We ran PBEsol+D3 on Sn2GeSiO8 (P-1) and found that its excess enthalpy over a mechanical mixture of C2/m Ge3SiO8 and C2/m Sn3SiO8 is 9.614 meV per atom.